{"compound": "MoS3SeW", "system": "neutral S antisite on the W site in a sheet, vs. pure elements, 36 atoms/cell", "method": "r²SCAN", "formation energy [eV]": 6.00}
{"compound": "Mn2Cr3FeO8", "space_group": "R-3m", "system": "neutral Fe-on-Cr antisite, 28-atom cell, from the pure elements", "method": "r2SCAN+rVV10", "formation energy [eV]": 2.00}
{"compound": "I4K2NaTl", "space_group": "P2/m, monoclinic", "system": "neutral vacancy on the I sublattice (next to 3 K, 2 Na and 1 Tl), vs. pure elements, 32 atoms/cell", "method": "HSE06", "remark": "doubtful: it includes the strain energy of another functional's geometry", "formation energy [eV]": 3.46}
{"compound": "Ca2Ni4P3Zn", "space_group": "P-4m2, tetragonal", "system": "neutral vacancy on the Ca sublattice, vs. pure elements, 30 atoms/cell", "method": "r²SCAN", "formation energy [eV]": 3.37}
{"compound": "CaCoGa4", "space_group": "Pmma, orthorhombic", "system": "neutral Ga antisite on the Ca site, vs. pure elements, 24 atoms/cell", "method": "r²SCAN", "formation energy [eV]": 2.33}
{"compound": "Ba2SiS4 (barium orthothiosilicate)", "space_group": "Ama2, orthorhombic", "system": "neutral S antisite on the Si site, vs. pure elements, 28 atoms/cell", "method": "MACE-MPA-0 (machine-learned potential)", "formation energy [eV]": 4.08}
{"compound": "PtRhV2", "space_group": "Cmmm, orthorhombic", "system": "neutral vanadium antisite on the Pt site, vs. pure elements, 32 atoms/cell", "method": "PET-OMat-S (machine-learned potential)", "formation energy [eV]": 1.64}
{"compound": "Se3Te2Zn5", "space_group": "R3m, rhombohedral", "system": "neutral Se antisite on the Te site (site 1 of 2), vs. pure elements, 40 atoms/cell", "method": "r²SCAN", "formation energy [eV]": -0.63}
{"compound": "HfLi2Na2O4", "space_group": "C2/m, monoclinic", "system": "neutral vacancy on the Na sublattice, vs. pure elements, 27 atoms/cell", "method": "HSE06", "remark": "doubtful: it includes the strain energy of another functional's geometry", "formation energy [eV]": 4.20}
{"compound": "CuMn4GaSe8", "space_group": "I-4m2", "system": "neutral Mn vacancy, 28-atom cell, from the pure elements", "method": "HSE06", "remark": "doubtful: it includes the strain energy of another functional's geometry", "formation energy [eV]": 2.94}
{"compound": "AlMgO4Sc", "space_group": "Imma, orthorhombic", "system": "neutral Sc antisite on the Al site, vs. pure elements, 28 atoms/cell", "method": "TM", "remark": "doubtful: it includes the strain energy of another functional's geometry", "formation energy [eV]": -0.82}
{"compound": "Sn3P4", "space_group": "R-3m", "system": "neutral P-on-Sn antisite (3-fold site), 28-atom cell, Sn-rich", "method": "LDA", "remark": "doubtful: it includes the strain energy of another functional's geometry", "formation energy [eV]": 0.74}